Calculations on Ni4Rh [#87] with r2SCAN meta-GGA (remark: doubtful: the average over energy may be far from the value at the Fermi level itself, and can even change the other way) yield a DOS within ~0.4 eV of EF of 1.076 states/eV per atom.